RuSi (Pm-3m), Ge migration by the vacancy mechanism, on Ru's site, paired with a vacancy of Ru, rich limits set by the pure elements or spontaneous vacancies, ignoring other compounds by r²SCAN (remark: this method missed its lab check; may not be converged with the cell's size; an upper bound; diffusion in real samples may be far faster) → activation energy of diffusion with equilibrium vacancies, Ru-rich 3.62 eV, activation energy of diffusion with equilibrium vacancies, Si-rich 3.35 eV